Computed values

compound	space group	case	functional	remark	result
CaBe2Ge2-type SrPt₂As₂	-	geometry optimized at the r²SCAN level	HSE06	-	product ρλ of resistivity and mean free path (constant mean free path, along a) 12.0 ×10⁻¹⁶ Ω m²; product ρλ of resistivity and mean free path (constant mean free path, along c) 45.8 ×10⁻¹⁶ Ω m²; product ρλ of resistivity and mean free path (constant mean free path, from the conductivity's mean over directions) 15.9 ×10⁻¹⁶ Ω m²
AuIn2	Fm-3m	-	HSE06	not checked against measurements	product ρλ of resistivity and mean free path (constant mean free path) 11.0 ×10⁻¹⁶ Ω m²
MnP-type PdSn	-	structure optimized with r2SCAN, axes chosen so that c > a > b	LAK	-	product ρλ of resistivity and mean free path (constant mean free path, along a) 15.0 ×10⁻¹⁶ Ω m²; product ρλ of resistivity and mean free path (constant mean free path, along b) 15.7 ×10⁻¹⁶ Ω m²; product ρλ of resistivity and mean free path (constant mean free path, along c) 20.4 ×10⁻¹⁶ Ω m²; product ρλ of resistivity and mean free path (constant mean free path, from the conductivity's mean over directions) 16.7 ×10⁻¹⁶ Ω m²
Cu3Sn	P63/mmc	r2SCAN structure	r2SCAN + SOC	-	product ρλ of resistivity and mean free path (constant mean free path, along a) 10.0 ×10⁻¹⁶ Ω m²; product ρλ of resistivity and mean free path (constant mean free path, along c) 9.86 ×10⁻¹⁶ Ω m²; product ρλ of resistivity and mean free path (constant mean free path, from the conductivity's mean over directions) 9.96 ×10⁻¹⁶ Ω m²
ZrGa2	Cmmm	r2SCAN structure, axes a < c < b	HSE06	-	product ρλ of resistivity and mean free path (constant mean free path, along a) 14.4 ×10⁻¹⁶ Ω m²; product ρλ of resistivity and mean free path (constant mean free path, along b) 17.7 ×10⁻¹⁶ Ω m²; product ρλ of resistivity and mean free path (constant mean free path, along c) 26.6 ×10⁻¹⁶ Ω m²; product ρλ of resistivity and mean free path (constant mean free path, from the conductivity's mean over directions) 18.4 ×10⁻¹⁶ Ω m²
Zr₂Zn	I4/mmm, no. 139	geometry optimized at the r²SCAN level	r2SCAN + SOC	the lattice has imaginary phonons at 295 K in one or more functionals	product ρλ of resistivity and mean free path (constant mean free path, along a) 10.4 ×10⁻¹⁶ Ω m²; product ρλ of resistivity and mean free path (constant mean free path, along c) 16.6 ×10⁻¹⁶ Ω m²; product ρλ of resistivity and mean free path (constant mean free path, from the conductivity's mean over directions) 11.9 ×10⁻¹⁶ Ω m²
MoPt₂	Immm, no. 71	crystal structure from r²SCAN, cell edges a, b, c in order of increasing length	r²SCAN	the lattice has imaginary phonons at 295 K in one or more functionals	product ρλ of resistivity and mean free path (constant mean free path, along a) 5.05 ×10⁻¹⁶ Ω m²; product ρλ of resistivity and mean free path (constant mean free path, along b) 10.7 ×10⁻¹⁶ Ω m²; product ρλ of resistivity and mean free path (constant mean free path, along c) 15.1 ×10⁻¹⁶ Ω m²; product ρλ of resistivity and mean free path (constant mean free path, from the conductivity's mean over directions) 8.40 ×10⁻¹⁶ Ω m²
tantalum tetratelluride	P4/mcc, no. 124	geometry optimized at the r²SCAN level	HSE06	without dispersion, so weakly bound layers or chains may lie too far apart	product ρλ of resistivity and mean free path (constant mean free path, along a) 73.1 ×10⁻¹⁶ Ω m²; product ρλ of resistivity and mean free path (constant mean free path, along c) 22.7 ×10⁻¹⁶ Ω m²; product ρλ of resistivity and mean free path (constant mean free path, from the conductivity's mean over directions) 42.0 ×10⁻¹⁶ Ω m²
tungsten	-	geometry optimized at the r²SCAN level	PBEsol	-	product ρλ of resistivity and mean free path (constant mean free path) 8.10 ×10⁻¹⁶ Ω m²
hafnium silicon selenide	P4/nmm, no. 129	geometry optimized at the r²SCAN level	r2SCAN + SOC	-	product ρλ of resistivity and mean free path (constant mean free path, along a) 23.4 ×10⁻¹⁶ Ω m²; product ρλ of resistivity and mean free path (constant mean free path, along c) 165 ×10⁻¹⁶ Ω m²; product ρλ of resistivity and mean free path (constant mean free path, from the conductivity's mean over directions) 32.7 ×10⁻¹⁶ Ω m²
YNiIn	P-62m, no. 189	geometry optimized at the r²SCAN level	HSE06	-	product ρλ of resistivity and mean free path (constant mean free path, along a) 18.3 ×10⁻¹⁶ Ω m²; product ρλ of resistivity and mean free path (constant mean free path, along c) 9.30 ×10⁻¹⁶ Ω m²; product ρλ of resistivity and mean free path (constant mean free path, from the conductivity's mean over directions) 13.8 ×10⁻¹⁶ Ω m²
L12 Pt₃Zn	-	geometry optimized at the r²SCAN level	LAK	-	product ρλ of resistivity and mean free path (constant mean free path) 6.62 ×10⁻¹⁶ Ω m²
BaMg4Si3	P4/mmm	r2SCAN structure	LAK	its Fermi surface is small, so slight doping could change this greatly	product ρλ of resistivity and mean free path (constant mean free path, along a) 189 ×10⁻¹⁶ Ω m²; product ρλ of resistivity and mean free path (constant mean free path, along c) 327 ×10⁻¹⁶ Ω m²; product ρλ of resistivity and mean free path (constant mean free path, from the conductivity's mean over directions) 220 ×10⁻¹⁶ Ω m²
Zr₅AgIn₃	P6₃/mcm, no. 193	geometry optimized at the r²SCAN level	r²SCAN	-	product ρλ of resistivity and mean free path (constant mean free path, along a) 30.9 ×10⁻¹⁶ Ω m²; product ρλ of resistivity and mean free path (constant mean free path, along c) 9.81 ×10⁻¹⁶ Ω m²; product ρλ of resistivity and mean free path (constant mean free path, from the conductivity's mean over directions) 18.0 ×10⁻¹⁶ Ω m²
YZn₅	P6/mmm, no. 191	geometry optimized at the r²SCAN level	r2SCAN + SOC	-	product ρλ of resistivity and mean free path (constant mean free path, along a) 14.5 ×10⁻¹⁶ Ω m²; product ρλ of resistivity and mean free path (constant mean free path, along c) 13.0 ×10⁻¹⁶ Ω m²; product ρλ of resistivity and mean free path (constant mean free path, from the conductivity's mean over directions) 14.0 ×10⁻¹⁶ Ω m²
SrAu₂Ge₂	I4/mmm, no. 139	geometry optimized at the r²SCAN level	r2SCAN + SOC	-	product ρλ of resistivity and mean free path (constant mean free path, along a) 17.0 ×10⁻¹⁶ Ω m²; product ρλ of resistivity and mean free path (constant mean free path, along c) 11.4 ×10⁻¹⁶ Ω m²; product ρλ of resistivity and mean free path (constant mean free path, from the conductivity's mean over directions) 14.6 ×10⁻¹⁶ Ω m²
Lu₂Cu₂In	P4/mbm, no. 127	geometry optimized at the r²SCAN level	PBEsol	-	product ρλ of resistivity and mean free path (constant mean free path, along a) 16.1 ×10⁻¹⁶ Ω m²; product ρλ of resistivity and mean free path (constant mean free path, along c) 8.28 ×10⁻¹⁶ Ω m²; product ρλ of resistivity and mean free path (constant mean free path, from the conductivity's mean over directions) 12.3 ×10⁻¹⁶ Ω m²
LaAuSb₂	P4/nmm, no. 129	geometry optimized at the r²SCAN level	PBEsol	without dispersion, so weakly bound layers or chains may lie too far apart	product ρλ of resistivity and mean free path (constant mean free path, along a) 17.5 ×10⁻¹⁶ Ω m²; product ρλ of resistivity and mean free path (constant mean free path, along c) 104 ×10⁻¹⁶ Ω m²; product ρλ of resistivity and mean free path (constant mean free path, from the conductivity's mean over directions) 24.3 ×10⁻¹⁶ Ω m²
B2 ScAu	-	geometry optimized at the r²SCAN level	r²SCAN	the lattice has imaginary phonons at 295 K in one or more functionals	product ρλ of resistivity and mean free path (constant mean free path) 9.64 ×10⁻¹⁶ Ω m²
Y5Ir3	P63/mcm	r2SCAN structure	r2SCAN + SOC	the structure isn't fully relaxed	product ρλ of resistivity and mean free path (constant mean free path, along a) 52.3 ×10⁻¹⁶ Ω m²; product ρλ of resistivity and mean free path (constant mean free path, along c) 27.0 ×10⁻¹⁶ Ω m²; product ρλ of resistivity and mean free path (constant mean free path, from the conductivity's mean over directions) 39.8 ×10⁻¹⁶ Ω m²
Al₈Mo₃	C2/m, no. 12	-	RPBE	not checked against measurements; it has a gap in HSE06, so may be no metal	product ρλ of resistivity and mean free path (constant mean free path, xx, along a) 349 ×10⁻¹⁶ Ω m²; product ρλ of resistivity and mean free path (constant mean free path, yy, along b) 628 ×10⁻¹⁶ Ω m²; product ρλ of resistivity and mean free path (constant mean free path, zz) 427 ×10⁻¹⁶ Ω m²; product ρλ of resistivity and mean free path (constant mean free path, xz) -40.0 ×10⁻¹⁶ Ω m²; product ρλ of resistivity and mean free path (constant mean free path, averaged over directions) 437 ×10⁻¹⁶ Ω m²
SrZnSi	P6₃/mmc, no. 194	geometry optimized at the r²SCAN level	HSE06	-	product ρλ of resistivity and mean free path (constant mean free path, along a) 98.4 ×10⁻¹⁶ Ω m²; product ρλ of resistivity and mean free path (constant mean free path, along c) 331 ×10⁻¹⁶ Ω m²; product ρλ of resistivity and mean free path (constant mean free path, from the conductivity's mean over directions) 128 ×10⁻¹⁶ Ω m²
Nb₅Ga₃	I4/mcm, no. 140	geometry optimized at the r²SCAN level	HSE06	-	product ρλ of resistivity and mean free path (constant mean free path, along a) 32.9 ×10⁻¹⁶ Ω m²; product ρλ of resistivity and mean free path (constant mean free path, along c) 14.0 ×10⁻¹⁶ Ω m²; product ρλ of resistivity and mean free path (constant mean free path, from the conductivity's mean over directions) 22.7 ×10⁻¹⁶ Ω m²
Hf₄CuP	P4/mcc, no. 124	geometry optimized at the r²SCAN level	r2SCAN + SOC	-	product ρλ of resistivity and mean free path (constant mean free path, along a) 21.0 ×10⁻¹⁶ Ω m²; product ρλ of resistivity and mean free path (constant mean free path, along c) 14.2 ×10⁻¹⁶ Ω m²; product ρλ of resistivity and mean free path (constant mean free path, from the conductivity's mean over directions) 18.1 ×10⁻¹⁶ Ω m²
La₄C₂Cl₅	Immm, no. 71	crystal structure from r²SCAN, cell edges a, b, c in order of increasing length	HSE06	without dispersion, so weakly bound layers or chains may lie too far apart	product ρλ of resistivity and mean free path (constant mean free path, along a) 24.4 ×10⁻¹⁶ Ω m²; product ρλ of resistivity and mean free path (constant mean free path, along b) 267 ×10⁻¹⁶ Ω m²; product ρλ of resistivity and mean free path (constant mean free path, along c) 3680 ×10⁻¹⁶ Ω m²; product ρλ of resistivity and mean free path (constant mean free path, from the conductivity's mean over directions) 66.7 ×10⁻¹⁶ Ω m²
Zr₂Ga	I4/mcm, no. 140	geometry optimized at the r²SCAN level	HSE06	-	product ρλ of resistivity and mean free path (constant mean free path, along a) 15.4 ×10⁻¹⁶ Ω m²; product ρλ of resistivity and mean free path (constant mean free path, along c) 9.07 ×10⁻¹⁶ Ω m²; product ρλ of resistivity and mean free path (constant mean free path, from the conductivity's mean over directions) 12.5 ×10⁻¹⁶ Ω m²
Ta₃Ni₂Si	Fd-3m, no. 227	geometry optimized at the r²SCAN level	HSE06	-	product ρλ of resistivity and mean free path (constant mean free path) 43.2 ×10⁻¹⁶ Ω m²
Pt₇Cu	Fm-3m, no. 225	geometry optimized at the r²SCAN level	r2SCAN + SOC	-	product ρλ of resistivity and mean free path (constant mean free path) 5.89 ×10⁻¹⁶ Ω m²
Ba7Al13	P-3m1	r2SCAN structure	r2SCAN + SOC	-	product ρλ of resistivity and mean free path (constant mean free path, along a) 25.1 ×10⁻¹⁶ Ω m²; product ρλ of resistivity and mean free path (constant mean free path, along c) 81.5 ×10⁻¹⁶ Ω m²; product ρλ of resistivity and mean free path (constant mean free path, from the conductivity's mean over directions) 32.6 ×10⁻¹⁶ Ω m²
LaNi	Cmcm, no. 63	geometry optimized at the r²SCAN level, axis convention a < c < b	PBEsol	-	product ρλ of resistivity and mean free path (constant mean free path, along a) 11.6 ×10⁻¹⁶ Ω m²; product ρλ of resistivity and mean free path (constant mean free path, along b) 20.0 ×10⁻¹⁶ Ω m²; product ρλ of resistivity and mean free path (constant mean free path, along c) 8.72 ×10⁻¹⁶ Ω m²; product ρλ of resistivity and mean free path (constant mean free path, from the conductivity's mean over directions) 12.0 ×10⁻¹⁶ Ω m²
full-Heusler ScNi₂In	-	-	TASK	not checked against measurements	product ρλ of resistivity and mean free path (constant mean free path) 9.22 ×10⁻¹⁶ Ω m²
BaRh₂P₂	I4/mmm, no. 139	geometry optimized at the r²SCAN level	HSE06	-	product ρλ of resistivity and mean free path (constant mean free path, along a) 13.6 ×10⁻¹⁶ Ω m²; product ρλ of resistivity and mean free path (constant mean free path, along c) 17.7 ×10⁻¹⁶ Ω m²; product ρλ of resistivity and mean free path (constant mean free path, from the conductivity's mean over directions) 14.8 ×10⁻¹⁶ Ω m²